Computed values

Crystal, Symmetry, System, Theory, Remark, Result
α-cristobalite SiO2(101) with 4.9 single silanols per nm², -, "reaction O-SiH(NMe2)2* + H2O → O-SiH(NMe2)(OH)* + HNMe2 (co-reactant's ligand exchange; following O-H* + SiH(NMe2)3 → O-SiH(NMe2)2* + HNMe2; the grafted Si is bonded to one O of the surface), 1.63 nm² cell", HSE06-D3(BJ)//r2SCAN+rVV10, not checked against measurements; other bonds change too, reaction energy with both reactants and products at infinite separation -0.38 eV
clean ruthenium (0001) surface, -, "tetrakis(dimethylamido)hafnium adsorbed on a full inhibitor layer of methoxytrimethylsilane (bound by SiMe3(OMe) → SiC4H11O* + ½ H2; 2.5 per nm²), less one molecule per cell,, in-plane cell area 1.57 nm², pressure of the gas 10 Pa", transition-state theory on optB88-vdW//r2SCAN+rVV10, not checked against measurements; with estimated vibrations, "log₁₀ of the equilibrium fractional surface coverage of the undissociated molecule at 250 °C, reactions excluded -7.8"
C_S + V_S pair on opposite faces of a free-standing 2H-WS2 monolayer, -, -, r2SCAN+rVV10, not checked against measurements, binding energy of the complex (> 0 is attractive) for neutral pair from neutral constituents 1.22 eV
EtCp adlayer on Co/Si-terminated CoSi(100), -, supercell area of 1.56 nm², rev-vdW-DF2, not checked against measurements; at best metastable in rev-vdW-DF2, "average formation energy per adsorbed species at 5.1 per square nanometre, relative to CH4 and H2 in the gas phase 7.03 eV"
gaseous AsCl3, -, name: arsenic trichloride, r2SCAN-D4//ωB97X-D3(BJ), this method's mean absolute error is over its lab check's limit, vertical IP 10.54 eV
ordered Hf0.5Zr0.5O2, "Pc, no. 7", "Vac_{O}–Vac_{Hf} center, polar orthorhombic phase, Hf and Zr in alternate (001) planes, charge -3, spin 1/2, on the O site with 2 Hf and 1 Zr at a mean 2.11 Å, about C1 symmetry, nucleus: Zr with 7 O at 2.04 to 2.28 Å, 3.55 Å from the atom with the most spin", HSE06, -, Voronoi spin population of the atom 0.011 electrons; atomic s spin population ρ_s (PAW sphere) 0.004 electrons; d-projected spin magnetization within the atom's PAW sphere 0.008 electrons
a-InGaZnO (In:Ga:Zn = 2:1:1), -, "Zn atom (bonded to 4 O; 3.56 Å from the defect) at an O vacancy (charge +2; the missing O was bonded to 2 In, 1 Ga and 1 Zn; nearest metals Zn at 2.2 Å, Ga at 2.4 Å, In at 2.4 Å, In at 2.6 Å and Zn at 3.5 Å)", LAK on r2SCAN geometries, such values missed their lab check; a learned potential made the glass, C_Q(⁶⁷Zn) -19.6 MHz
amorphous In-Zn oxide (In:Zn = 2:1), -, "O atom (neighbours Zn at 1.93 Å (which has 4 O), Zn at 2.01 Å (4 O), In at 2.19 Å (6 O), In at 2.34 Å (6 O); 2.45 Å from the defect) at interstitial H (charge 0; as H on metal; nearest metals Zn at 1.7 Å, Zn at 2.4 Å, In at 2.8 Å, In at 3.1 Å and Zn at 3.2 Å)", r2SCAN, a learned potential made the glass; the structure isn't a minimum in HSE06; this form is never the stable one in HSE06, s contribution to the local spin moment in the PAW sphere 0.004 electrons; p-orbital spin population in the atom's PAW sphere 0.070 electrons